DFT results

| crystal | functional | remark | result |
|---|---|---|---|
| Ga-doped Si with a doping level of 10^17.5 cm⁻³ and a growth temperature of 720 °C | HSE (25% exact exchange in Si, 33% in Ge) defect energies with mass action | an upper limit | log10 of the compensating charge per cm³ 12 |
| MoS<sub>2</sub>–WS<sub>2</sub> alloy (10% WS<sub>2</sub>) doped with Nb to 10^20.6 cm⁻³, grown at 800 °C, anion share 0.7 and a hydrogen partial pressure of 10^−2 bar, with a post-growth anneal at 500 °C | VASP (PBEsol with hybrid band edges) | hydrogen from H2 or its compound with the anion, whichever gives it the lower chemical potential; in holes, at the solubility limit | log10 of the doping limit per cm³ 19.60 |